Simulation summary

formula, case, method, remark, ⟨σ_ion v⟩ for Maxwellian electrons at kT_e = 2 eV [m³/s], ⟨σ_ion v⟩ for Maxwellian electrons at kT_e = 3 eV [m³/s], ⟨σ_ion v⟩ for Maxwellian electrons at kT_e = 5 eV [m³/s], ⟨σ_ion v⟩ for Maxwellian electrons at kT_e = 10 eV [m³/s]
gaseous CoCl(tmeda), name: chloro(tetramethylethylenediamine)cobalt, binary-encounter-Bethe (BEB) theory on G0W0 levels//ωB97X-D3(BJ), not checked against measurements, 2e-15, 1e-14, 4.9e-14, 2.2e-13